First-principles data

According to HSE06 ΔSCF, a Si atom (bonded to 2 O at 1.64 to 1.67 Å and 2 Si at 2.33 to 2.38 Å; 2.4 Å from the defect's centre; 0.8 Å into the Si from the interface) at a Si vacancy (charge -1; spin moment 1 μB; 1.0 Å into the Si from the interface) in a stack of (110)Si/SiO2 structure (remark: atoms' shifts narrowly missed their lab check; one small model of the interface; the mean of any spin-split line; the frozen core made Si's shifts 12% too large in test molecules) has a Si 2p core-level shift relative to the mean binding energy inside defect-free Si of 1.34 eV.